Crystal & Space group & System & Theory & Remark & Binding energy to the dislocation (positive = attractive) for a mid-gap Fermi level, charge state 0 at the core and +1 in the bulk [eV] & Defect–dislocation binding energy for q = +1, positive for attraction [eV] & Defect–dislocation binding energy for q = -1, positive for attraction [eV] \\
\hline
SiC & F4̄3m, No. 216 & fluorine interstitial at the C-core 90-degree Shockley partial, Burgers vector 1/6⟨112⟩, line along ⟨110⟩, glide plane (111), core structure: glide set, with the double-period reconstruction, one defect per 12.3 Å of line & HSE06 on r2SCAN geometries & the same calculation in r2SCAN missed its lab check in Si & 3.01 & 2.97 & 2.27 \\